Simulation summary

decomposition of adsorbed SiBrCl2 to adsorbed SiBrCl and adsorbed Cl on the silicon-terminated (10-11) face of hexagonal MoSi2 by rev-vdW-DF2 (remark: not checked against measurements) -> reaction energy (each species adsorbed separately) -0.88 eV
elementary step SiH3SiHSiH3* + * → SiH3SiH* + SiH3* on Si-terminated NbSi2(10-12) by r²SCAN+rVV10//rev-vdW-DF2 (remark: not checked against measurements) -> reaction energy (each species adsorbed separately) -0.68 eV
the reaction CHCHCHC* → CHCHC* + CH* on Ru(10-11) by optB88-vdW//rev-vdW-DF2 (remark: not checked against measurements) -> reaction energy (each species adsorbed separately) -0.41 eV
the reaction Mo(CH2CHCCH2)* → Mo* + CH2CHCCH2* on Mo(110) by optB88-vdW//rev-vdW-DF2 (remark: this method puts whole depositions too far uphill; a bond is so stretched that an adsorbate may be little more than its pieces) -> reaction energy (each species adsorbed separately) -0.37 eV
methylated amorphous SiO2 (a model of SiOCH), with 2.8 Si-CH3 and 1.4 OH per nm², reaction [C4H9O3P]H* + Hf(NMe2)4 → [C4H9O3P]Hf(NMe2)3* + HNMe2 (Hf(NMe2)4 = tetrakis(dimethylamido)hafnium) at a full inhibitor layer of butylphosphonic acid (bound by BuPO3H2 + OH* → PC4H10O3* + H2O; 0.7 per nm²), 1.45 nm² cell by r²SCAN+rVV10 (remark: not checked against measurements; one patch of a glass that a learned potential made; the slab may have a lower form) -> reaction energy (from the separated reactants to the adsorbed products) -2.59 eV, reaction energy (from the separated reactants to the separated products) -1.74 eV
reaction Si(CH3)2(OCH(CH2N(CH3)2)(CH3))* → Si(CH3)(OCH(CH2N(CH3)2)(CH3))* + CH3* on Cu(111) by RPBE//rev-vdW-DF2 (remark: not checked against measurements) -> reaction energy (each species adsorbed separately) 0.79 eV
reaction SiN(CH3)2* → N(CH3)2* + Si* on Si-terminated HfSi(210) (axes b < c < a) by rev-vdW-DF2 (remark: not checked against measurements) -> reaction energy (each species adsorbed separately) 0.33 eV
Si(001)-(2×1) with no spectator adsorbates around the reaction site, reaction Si2H5* → SiH2* + SiH3* (decomposition of an adsorbed fragment; the group's SiH3 moves to a surface Si atom that is three or more bonds from its site, and its Si atom bonds to a surface Si atom that is bonded to its site) at neighbouring atoms of two dimers in one row (Si-Si2H5 and Si-H), lateral cell area of 2.36 nm² by rev-vdW-DF2//r²SCAN+rVV10 (remark: not checked against measurements; a bare dimer is flat rather than buckled in some state; its electronic state is in doubt) -> reaction energy (to the product, at the best site found) -0.81 eV
Ir(111) with 1.0 O/nm² on the terrace, etch step *IrO + *O → IrO2(g) (the Ir is an adatom, and takes O from the terrace), A = 1.02 nm² per surface cell by RPBE//r²SCAN+rVV10 (remark: not checked against measurements) -> reaction energy (to the adsorbed products, before desorption) 0.50 eV
the reaction Al(CH3)3Cl* + TiCpCl2* → Ti(CH3)CpCl2* + Al(CH3)2Cl* on Al-terminated Al3Ti(110) by rev-vdW-DF2 (remark: this method puts whole depositions too far uphill; an adsorbate has partly split) -> reaction energy (each species adsorbed separately) 0.35 eV
hydroxylated m-ZrO2(-111) with 4.5 bridging OH/nm², reaction [C4H9S]* + MoO2Cl2 → Cl* + [C4H9S]MoO2Cl at a full inhibitor layer of butanethiol (bound by BuSH + OH* → C4H9S* + H2O; 3.0 per nm²), less one molecule per cell,, slab cell with a surface area of 1.33 nm² by optB88-vdW//r²SCAN+rVV10 (remark: not checked against measurements) -> reaction energy (from the separated reactants to the separated products) 0.23 eV
bare (110) face of tungsten, reaction [C3H7O]* + Mo(CO)6 → [C3H7O]Mo(CO)5* + CO at a full inhibitor layer of isopropanol (bound by iPrOH → C3H7O* + ½ H2; 4.0 per nm²), slab cell with a surface area of 1.48 nm² by r²SCAN+rVV10 (remark: not checked against measurements) -> reaction energy (from the separated reactants to the separated products) 0.02 eV